Calculated properties

With DFT (r2SCAN), we obtain for the point defect Cd_Pd (12-fold site) in LaPd8Cu4 [C2/m] (1 out of 16) a density of states within about 0.4 eV of the Fermi level of 0.444 states/eV per atom. Calculations on Zr8Ni2AlGa [P422] with N12 yield a density of states within about 0.4 eV of the Fermi level of 1.249 states/eV per atom.